Simulation summary

| Compound | Symmetry | Case | expt. | Theory | Result |
|---|---|---|---|---|---|
| In₅N₄ | R3m, No. 160 | - | - | r2SCAN+rVV10 | mass density 6.92 g/cm³; energy relative to competing phases 32 meV atom⁻¹; cohesive energy 3.70 eV/atom; DOS at the Fermi level 0.06 per eV per atom |
| rutile hafnium(IV) oxide | - | - | HfO2 (monoclinic, P21/c): band gap = 6.0 eV (approximate); HfO2 (phase not stated): smallest direct gap = 5.9 eV | HSE06 | calculated min. direct gap 5.63 eV; calculated electronic band gap Eg with SOC included 5.63 eV |
| BaN₂O₂Si₂ | Pbcn, No. 60 | - | BaN2O2Si2 (phase not stated): band gap = 6.6 eV | HSE06 | calculated band gap 4.4 eV |
| Zn19Sn(CN2)20 | P1 | (111) surface | - | r2SCAN | γ_surf 0.4 J/m^2 |